DFT results

CsKCdSn (Amm2), neutral point defect Vac(K), 32-atom cell, from the pure elements | r2SCAN+D3(BJ) | formation enthalpy 1.13 eV
ZrMn2B2 (I4/mmm) | DFT-PBEsol | elastic stiffness constant C13 141.4 GPa | elastic stiffness constant C33 476.7 GPa | elastic stiffness constant C44 169.1 GPa | maximum spin magnetic moment on a single atom 1.029 μ_B | VRH Poisson's ratio 0.318
FeBiO4 (I4_1md), (110) slab, 9.7 Å film | DFT (r2SCAN) | E_vac − E_CBM 5.54 eV
CeCuOTe (P4/nmm) | hybrid DFT (HSE06) | net magnetic moment μ 0.25 μB/atom
Ti4C3Bi (R-3m), neutral point defect Vac(Ti) (6-fold site), 32-atom cell, from the pure elements | DFT-PBEsol | formation enthalpy 7.20 eV
ScPdAg (I4mm), point defect Co(Pd), 1 in 9 | hybrid DFT (HSE06) | ΔE_sub 1.15 eV
Hf5ScMn2Ru4 (I4/mmm) | DFT-PBEsol | net magnetic moment μ 0.10 μB/atom
IrRh (Pmmn), (100) slab, 12.1 Å film | rev-vdW-DF2 | E_vac − E_F 5.05 eV
TiRhSi (Pnma) | hybrid DFT (HSE06) | bulk modulus 210 GPa
SnGe5 (P-3m1), neutral point defect Vac(Sn), 36-atom cell, Ge-rich | SG4 (remark: doubtful: it includes the strain energy of another functional's geometry) | formation enthalpy 0.27 eV
LiNbIrAl (F-43m), (110) slab, 4.3 Å film | vdW-DF3-opt2 (remark: doubtful: it includes the strain energy of another functional's geometry) | surface energy 2.27 J m⁻²
Mo3C2Si (P6_3/mmc) | hybrid DFT (HSE06) | DOS near E_F (about ±0.4 eV) 0.522 states/eV per atom
Ru2AlSi (P4/mmm), point defect Fe(Ru), 1 in 16 | DFT (r2SCAN) | length of lattice vector a 2.926 Å | unit cell dimension c 5.892 Å | average bond length at the dopant site (14 nearest neighbors) 2.679 Å | change in average atomic volume -0.807 %
Sc2Pd2Sn (R-3m), (0001) surface, 9.8 Å film | rMS-RPBEl | E_vac − E_F 2.77 eV
Pd4Bi4Te3Se (R3) | PET-MAD-S 1.6 (machine-learned potential) | Voigt–Reuss–Hill shear modulus 27.85 GPa | Young's modulus E in the Hill approximation 74.17 GPa | max. Γ phonon freq. (computed cell) 162.4 1/cm | energy relative to the composition-weighted average of PdBiSe and PdBiTe in their P213 forms 6.909 meV/atom | VRH Poisson's ratio 0.332 | longitudinal acoustic velocity (polycrystalline average) 3.396 km s⁻¹
monoclinic gallium(II) telluride (C2/m) | rev-vdW-DF2 | harmonic average of the effective mass of holes over crystal directions 0.234 mₑ; vs measured: hole mass 1.34 m_e (monoclinic)